Cu (space group Fm-3m, #225), substitutional Mg-S pair (both on Cu sites), cell with 108 lattice sites, actual separation 3.48 Å, nominal site separation 3.57 Å, 4 mutual host neighbours | r2SCAN | shortest S-Cu distance 2.49 Å | displacement of S off the lattice site 0.12 Å